DFT results

Compound; Space group; Case; Theory; Remark; Result
NaH; Fm-3m; (110) surface, 6.8 Å film; PBE; -; "z_max − z_min of the slab's atomic positions 4.971 Å; smallest interatomic separation 2.286 Å"
(10-10)-oriented AgHF2 surface; R-3m, No. 166; 7.8 Å film; PBE; -; "z_max − z_min of the slab's atomic positions 6.532 Å; smallest interatomic separation 1.005 Å"
(11-20)-oriented ThPd2H2 surface; P6/mmm, No. 191; 6.9 Å film; r²SCAN; -; "z_max − z_min of the slab's atomic positions 4.957 Å; smallest interatomic separation 1.809 Å"
(0001)-oriented hcp K surface; P63/mmc, No. 194; 15.6 Å film; PBE; -; z_max − z_min of the slab's atomic positions 11.46 Å
(010)-oriented cotunnite-type CaH2 surface; Pnma, No. 62; 3.5 Å film; PBEsol; -; "z_max − z_min of the slab's atomic positions 2.386 Å; smallest interatomic separation 2.244 Å"
SrBaH4; P4/mmm; (101) surface, 3.5 Å film; PBE; -; "z_max − z_min of the slab's atomic positions 1.789 Å; smallest interatomic separation 2.527 Å"
(11-20)-oriented NaSbTe2 surface; P3m1, No. 156; 7.8 Å film; PBEsol; -; z_max − z_min of the slab's atomic positions 5.810 Å
(0001)-oriented trigonal Te surface; P3121, No. 152; 8.0 Å film; PBEsol; -; z_max − z_min of the slab's atomic positions 5.592 Å
(0001)-oriented hexagonal GdH3O3 surface; -; 3.6 Å film; PBE; -; "z_max − z_min of the slab's atomic positions 4.134 Å; smallest interatomic separation 0.968 Å"
(100)-oriented laurionite-type HPbOBr surface; -; 7.3 Å film; r²SCAN; -; "z_max − z_min of the slab's atomic positions 6.200 Å; smallest interatomic separation 0.968 Å"
AlPO4; P21; (001) surface, 9.0 Å film; PBE; doubtful; z_max − z_min of the slab's atomic positions 7.289 Å
(001)-oriented Na surface; Pm-3n, No. 223; 4.1 Å film; PBE; -; z_max − z_min of the slab's atomic positions 3.248 Å